First-principles data

formula; system; method; remark; total electron-impact ionization cross section at 10 eV [Å²]; total electron-impact ionization cross section at 12 eV [Å²]; total electron-impact ionization cross section at 15 eV [Å²]; total electron-impact ionization cross section at 20 eV [Å²]; total electron-impact ionization cross section at 30 eV [Å²]; total electron-impact ionization cross section at 50 eV [Å²]
gaseous SbH2(SiH3); name: dihydrido(silyl)antimony; binary-encounter-Bethe (BEB) theory on G0W0 levels//ωB97X-D3(BJ); not checked against measurements; 0.169; 0.875; 2.80; 5.68; 9.09; 10.8
gaseous 4-FC6H4NH2; name: 4-fluoroaniline; binary-encounter-Bethe (BEB) theory on G0W0 levels//ωB97X-D3(BJ); not checked against measurements; 0.440; 1.18; 2.66; 5.91; 11.1; 15.7